Formula & Symmetry & System & Functional & Result \\
\hline
monoclinic Sr$_{3}$CaTa$_{2}$O$_{9}$ & P2$_{1}$/c & - & r2SCAN & net magnetic moment 0.00 μB per atom \\
monoclinic KOH & P2$_{1}$/c & - & HSE06 & theoretical band gap 5.60 eV \\
InSe3 & P1 & interstitial H & the study of a defect (r2SCAN+rVV10, against HSE06's band edges) & defect's formation energy in mid-gap, under the growth that favours it 1.30 eV \\
monoclinic Ba$_{2}$LaAg$_{5}$Se$_{6}$ & C2/m & - & r2SCAN+rVV10 & shear modulus 21 GPa; Young's modulus 55 GPa \\